Calculated properties

Compound & Case & Method & Remark & Result \\
\hline
bare (110)-oriented molybdenum surface & ordered monolayer of the alkyne C14H26 (R-C≡CH → RCC* + ½ H2, R = dodecyl) & r2SCAN+rVV10 on rev-vdW-DF2 geometries & this kind of calculation missed its lab check & surface coverage that minimizes the energy per molecule (out of 3.58, 4.09 and 4.77) 3.58 molecules/nm² \\
unfunctionalized Cu2O(111) & ordered monolayer of the phosphonic acid C6H7O3P (R-PO(OH)2 → RPO3H* + H*, R = phenyl, H* on a surface anion) & BEEF-vdW on rev-vdW-DF2 geometries & this kind of calculation missed its lab check; a non-stoichiometric surface may be more stable; at one density or more, not every molecule is bonded to the surface; at one density or more, protons moved, so the layer isn't quite the equation's product; at one density or more, includes a rearrangement of the surface & optimal packing density in terms of energy per molecule, comparing 3.23 and 4.84 3.23 molecules/nm² \\
bare (110)-oriented tungsten surface & ordered monolayer of the phosphonic acid C12H27O3P (R-PO(OH)2 → RPO3H* + ½ H2, R = dodecyl) & BEEF-vdW on rev-vdW-DF2 geometries & this kind of calculation missed its lab check & surface coverage that minimizes the energy per molecule (out of 3.54, 4.04 and 4.72) 4.72 molecules/nm² \\
(001) face of bare monoclinic WO3 & ordered monolayer of the thiol C12H10S (R-SH → RS* + H*, R = biphenyl-4-yl, H* on a surface anion) & BEEF-vdW on rev-vdW-DF2 geometries & this kind of calculation missed its lab check; at one density or more, protons moved, so the layer isn't quite the equation's product & optimal packing density in terms of energy per molecule, comparing 1.84 and 3.69 3.69 molecules/nm² \\
(-111) face of bare monoclinic HfO2 & ordered monolayer of the thiol C6H5F9S (R-SH → RS* + H*, R = 1H,1H,2H,2H-perfluorohexyl, H* on a surface anion) & rev-vdW-DF2 & this kind of calculation missed its lab check; at one density or more, protons moved, so the layer isn't quite the equation's product & optimal packing density in terms of energy per molecule, comparing 2.29 and 3.44 2.29 molecules/nm² \\
bare (100)-oriented copper surface & ordered monolayer of the phosphonic acid C6H7O3P (R-PO(OH)2 → RPO3* + H2, R = phenyl) & BEEF-vdW on rev-vdW-DF2 geometries & this kind of calculation missed its lab check & surface coverage that minimizes the energy per molecule (out of 3.94, 4.51 and 5.26) 3.94 molecules/nm² \\
clean TiO2 anatase (101) & ordered monolayer of the carboxylic acid C3H6O2 (R-COOH → RCOO* + H*, R = ethyl, H* on a surface anion) & rev-vdW-DF2 & this kind of calculation missed its lab check; at one density or more, protons moved, so the layer isn't quite the equation's product & surface coverage that minimizes the energy per molecule (out of 2.58, 3.45 and 5.17) 3.45 molecules/nm² \\
bare (0001)-oriented ruthenium surface & ordered monolayer of the carboxylic acid C7H6O2 (R-COOH → RCOO* + ½ H2, R = phenyl) & r2SCAN+rVV10 on rev-vdW-DF2 geometries & this kind of calculation missed its lab check & surface coverage that minimizes the energy per molecule (out of 3.17, 3.97 and 4.54) 3.97 molecules/nm² \\